{"formula": "reaction Ni(iPr-amd)2* → Ni(CH3CH(CH3)NC(CH3)NC(CH3)CH3)(iPr-amd)* + H* on Al/Ni-terminated NiAl(110) precovered with 0.6 iPr-amd per nm²", "case": "1.64 nm² cell, iPr-amd: N,N'-diisopropylacetamidinate", "xc": "rev-vdW-DF2", "magnitude of the transition state's imaginary frequency (rigid slab) [cm-1]": 964, "net Bader charge on the adsorbate in the transition state [e]": -1.44}